DFT results

Compound  Symmetry  System  Functional  Result  observed
W$_{2}$MoGe$_{3}$Si$_{3}$  Fmm2  point defect Ga$_\text{Si}$ (next to 1 Ge, 4 Mo, 4 Si and 1 W), 1 out of 12  r2SCAN+SOC  density of states N(E) averaged over approximately E$_{F}$ ± 0.4 eV 0.200 states/eV per atom  -
UBi2O6  P-3m1  (11-20) surface, 7.7 Å film  HSEsol  calculated lowest direct bandgap 3.076 eV  -
AlN  R3m  C substituting for N (site 2 of 5), 1 in 35  RS-DDH  calculated largest eigenvalue gap in the neighborhood of the Fermi level 2.945 eV; calculated HOMO-LUMO energy gap ΔE$_{HL}$ 2.247 eV; M$_{tot}$ per cell 1 μ_B; largest local magnetic moment (spin contribution) 0.436 μ_B  undoped AlN (phase not stated): band gap = 6.2 eV (298 K, second group's measurement, ±0.1 eV, optical absorption)
BaSrMg$_{2}$Bi$_{4}$  I4mm  (100) slab, film 4.6 angstroms in thickness  hybrid DFT (HSE06)  calculated energy band gap 0.76 eV  -